orthorhombic F5HHfK2 [Amm2, No. 38]
functional: r2SCAN meta-GGA
mean nearest-neighbour distance of F: 2.127 Å

orthorhombic F4H2HfK2 [Amm2, No. 38]
functional: r2SCAN meta-GGA
mean nearest-neighbour distance of F: 2.116 Å